Formula & Space group & Theory & Formation energy [eV/atom] \\
\hline
CaLa5In2 & I4/mmm & GGA-PBEsol & -0.29 \\